DFT results

clean TiN (100) facet, reaction [C4H9S]* + AlH3(NMe3) → H* + [C4H9S]AlH2(NMe3) (AlH3(NMe3) = trihydrido(trimethylamine)aluminium) at a full inhibitor layer of butanethiol (bound by BuSH → C4H9S* + ½ H2; 5.6 per nm²), in-plane cell area 1.78 nm², pressure of the gas 10 Pa by transition-state theory on r²SCAN+rVV10 (remark: not checked against measurements; a higher saddle may lie on the way; from a constrained structure, not a true saddle; other bonds change too; the reference layer relaxed to a lower form; the top is only an upper limit; the top may be a constrained point on the way into the layer; with estimated vibrations) -> log10 of the net rate per site in s⁻¹, ignoring competing reactions (150 °C) -17.4, log10 of the net rate per site in s⁻¹, ignoring competing reactions (250 °C) -14.0, log10 of the net rate per site in s⁻¹, ignoring competing reactions (350 °C) -11.7
HfO2 (amorphous, bare surface), reaction Ru(PhEt)(Et-chd) → Ru(PhEt)* + Et-chd (Ru(PhEt)(Et-chd) = (1-ethyl-1,4-cyclohexadiene)(ethylbenzene)ruthenium), in-plane cell area 1.19 nm², pressure of the gas 10 Pa by transition-state theory on optB88-vdW//r²SCAN+rVV10 (remark: r2SCAN+rVV10 missed its lab check on sticking probabilities; a lower path may exist; crowded by its periodic images; one patch of a glass that a learned potential made) -> log10 of the net rate per site in s⁻¹, ignoring competing reactions (150 °C) -2.1, log10 of the net rate per site in s⁻¹, ignoring competing reactions (250 °C) 1.1, log10 of the net rate per site in s⁻¹, ignoring competing reactions (350 °C) 1.9, log10 of the net rate per site in s⁻¹, ignoring competing reactions (450 °C) 1.8
clean Mo(110), reaction MoF6 → MoF4* + F* + F* at a full inhibitor layer of butylphosphonic acid (bound by BuPO3H2 → PC4H10O3* + ½ H2; 5.9 per nm²), less one molecule per cell,, in-plane cell area 1.54 nm², pressure of the gas 10 Pa by transition-state theory on r²SCAN+rVV10 (remark: not checked against measurements; each molecule is taken to wait as the bound ion; from a constrained structure, not a true saddle; its electronic state is in doubt; other bonds change too; the adsorbed precursor is ionized, so this holds only at about one per cell; the final products' energy is unknown; the reference layer relaxed to a lower form; the top may be a constrained point on the way into the layer; with estimated vibrations) -> log10 of the net rate per site in s⁻¹, ignoring competing reactions (250 °C) -12.6, log10 of the net rate per site in s⁻¹, ignoring competing reactions (400 °C) -7.0, log10 of the net rate per site in s⁻¹, ignoring competing reactions (550 °C) -3.5
clean Ir(111), reaction Ru(tmm)(CO)3 → C7H5O3Ru* + H* (by C-H scission; Ru(tmm)(CO)3 = tricarbonyl(trimethylenemethane)ruthenium) at a full inhibitor layer of (dimethylamino)trimethylsilane (bound by SiMe3(NMe2) → SiC5H14N* + ½ H2; 1.9 per nm²), less one molecule per cell,, in-plane cell area 1.59 nm², pressure of the gas 10 Pa by transition-state theory on optB88-vdW//r²SCAN+rVV10 (remark: not checked against measurements; other bonds change too; with estimated vibrations) -> log10 of the net rate per site in s⁻¹, ignoring competing reactions (150 °C) 4.2, log10 of the net rate per site in s⁻¹, ignoring competing reactions (250 °C) 4.2, log10 of the net rate per site in s⁻¹, ignoring competing reactions (350 °C) 4.1
amorphous Si3N4 with 4.3 NH2 and 4.3 NH per nm², reaction N-H* + Hf(NMe2)4 → N-Hf(NMe2)3* + HNMe2 (Hf(NMe2)4 = tetrakis(dimethylamido)hafnium) at a full inhibitor layer of (3-aminopropyl)triethoxysilane (bound by APTES → SiC9H22NO3* + H*; 1.7 per nm²), 1.16 nm² cell, gas at 10 Pa by transition-state theory on ωB97M-V//r²SCAN+rVV10 (remark: not checked against measurements; an unconfirmed saddle; its edge-sharing tetrahedra may be unusually reactive; one patch of a glass that a learned potential made; the reference layer relaxed to a lower form; the separated products may be too high; the slab has a lower form; with estimated vibrations) -> log10 of the net rate per site in s⁻¹, ignoring competing reactions (150 °C) -6.1, log10 of the net rate per site in s⁻¹, ignoring competing reactions (250 °C) -6.4, log10 of the net rate per site in s⁻¹, ignoring competing reactions (350 °C) -6.6
clean Ru(0001), reaction C6H9* + H2O → BuCCH + OH* at a full inhibitor layer of 1-hexyne (bound by BuCCH → C6H9* + ½ H2; 6.3 per nm²), in-plane cell area 1.57 nm², pressure of the gas 10 Pa by transition-state theory on optB88-vdW//r²SCAN+rVV10 (remark: r2SCAN+rVV10 missed its lab check on layers' densities and losses; a higher saddle may lie on the way; a lower path may exist; other bonds change too; the loss may only thin the layer) -> log10 of the net rate per site in s⁻¹, ignoring competing reactions (150 °C) -16.6, log10 of the net rate per site in s⁻¹, ignoring competing reactions (250 °C) -11.7, log10 of the net rate per site in s⁻¹, ignoring competing reactions (350 °C) -8.7, log10 of the net rate per site in s⁻¹, ignoring competing reactions (450 °C) -7.2
bare Cu(111), reaction C4H9S* + H2O → Et2S + OH* at a full inhibitor layer of diethyl sulfide (bound by Et2S → C4H9S* + ½ H2; 2.7 per nm²), 1.48 nm² cell, gas at 10 Pa by transition-state theory on optB88-vdW//r²SCAN+rVV10 (remark: r2SCAN+rVV10 missed its lab check on layers' densities and losses) -> log10 of the net rate per site in s⁻¹, ignoring competing reactions (150 °C) -1.6, log10 of the net rate per site in s⁻¹, ignoring competing reactions (250 °C) -1.1, log10 of the net rate per site in s⁻¹, ignoring competing reactions (350 °C) -0.8, log10 of the net rate per site in s⁻¹, ignoring competing reactions (450 °C) -0.5
clean W(110), reaction SiH(NMe2)3 → SiH(NMe2)2* + NMe2* (SiH(NMe2)3 = tris(dimethylamino)silane) at a full inhibitor layer of butanethiol (bound by BuSH → C4H9S* + ½ H2; 6.1 per nm²), in-plane cell area 1.48 nm², pressure of the gas 10 Pa by transition-state theory on rev-vdW-DF2//r²SCAN+rVV10 (remark: not checked against measurements; from a constrained structure, not a true saddle; the final products' energy is unknown; with estimated vibrations) -> log10 of the net rate per site in s⁻¹, ignoring competing reactions (150 °C) -115.1, log10 of the net rate per site in s⁻¹, ignoring competing reactions (250 °C) -93.9, log10 of the net rate per site in s⁻¹, ignoring competing reactions (350 °C) -79.5
OH-terminated α-cristobalite SiO2(101) (single silanols, 4.9 OH/nm²), reaction O-H* + Ru(PhEt)(Et-chd) → O-Ru(PhEt)(Et-chd·H)* (Ru(PhEt)(Et-chd) = (1-ethyl-1,4-cyclohexadiene)(ethylbenzene)ruthenium), in-plane cell area 1.63 nm², pressure of the gas 10 Pa by transition-state theory on ωB97M-V//r²SCAN+rVV10 (remark: r2SCAN+rVV10 missed its lab check on sticking probabilities; a lower path may exist; the product can fall back, so it assumes a further step that takes 1 s) -> log10 of the net rate per site in s⁻¹, ignoring competing reactions (150 °C) -10.0, log10 of the net rate per site in s⁻¹, ignoring competing reactions (250 °C) -11.1, log10 of the net rate per site in s⁻¹, ignoring competing reactions (350 °C) -11.8, log10 of the net rate per site in s⁻¹, ignoring competing reactions (450 °C) -12.3
hydroxylated m-ZrO2(-111) slab carrying 4.5 bridging OH per nm², reaction [C5H7O2]* + Zr(NMe2)4 → NMe2* + [C5H7O2]Zr(NMe2)3* (Zr(NMe2)4 = tetrakis(dimethylamido)zirconium) at a full inhibitor layer of acetylacetone (enol) (bound by Hacac + OH* → C5H7O2* + H2O; 3.0 per nm²), in-plane cell area 1.33 nm², pressure of the gas 10 Pa by transition-state theory on HSE06-D3(BJ)//r²SCAN+rVV10 (remark: not checked against measurements; a higher saddle may lie on the way; an unconfirmed saddle; other bonds change too; the product can fall back, so it assumes a further step that takes 1 s; with estimated vibrations) -> log10 of the net rate per site in s⁻¹, ignoring competing reactions (150 °C) -42.9, log10 of the net rate per site in s⁻¹, ignoring competing reactions (250 °C) -38.7, log10 of the net rate per site in s⁻¹, ignoring competing reactions (350 °C) -35.9
OH/H-terminated Si(100)-(2×1) (one of each per dimer, all OH on the same side of the dimer row), reaction Si-H* + Ru(tmm)(CO)3 → Si-Ru(CO)3(tmm·H)* (Ru(tmm)(CO)3 = tricarbonyl(trimethylenemethane)ruthenium), in-plane cell area 1.18 nm², pressure of the gas 10 Pa by transition-state theory on rev-vdW-DF2//r²SCAN+rVV10 (remark: this method missed its lab check on sticking probabilities; from a constrained structure, not a true saddle; the product can fall back, so it assumes a further step that takes 1 s; with estimated vibrations) -> log10 of the net rate per site in s⁻¹, ignoring competing reactions (150 °C) -14.2, log10 of the net rate per site in s⁻¹, ignoring competing reactions (250 °C) -11.7, log10 of the net rate per site in s⁻¹, ignoring competing reactions (350 °C) -10.9, log10 of the net rate per site in s⁻¹, ignoring competing reactions (450 °C) -11.3
model Ru native oxide: disordered RuO2 overlayer on Ru(0001), 3.8 OH per nm², reaction O-H* + HfCpCl3 → O-Hf(C5H5)Cl2* + HCl (HfCpCl3 = trichloro(cyclopentadienyl)hafnium), in-plane cell area 1.57 nm², pressure of the gas 10 Pa by transition-state theory on optB88-vdW//r²SCAN+rVV10 (remark: r2SCAN+rVV10 missed its lab check on sticking probabilities; a higher saddle may lie on the way; a structure isn't fully relaxed; includes a change of the surface's moments; its electronic state is in doubt; one patch of a glass that a learned potential made; other bonds change too; with estimated vibrations) -> log10 of the net rate per site in s⁻¹, ignoring competing reactions (150 °C) -2.4, log10 of the net rate per site in s⁻¹, ignoring competing reactions (250 °C) 0.6, log10 of the net rate per site in s⁻¹, ignoring competing reactions (350 °C) 2.0, log10 of the net rate per site in s⁻¹, ignoring competing reactions (450 °C) 1.6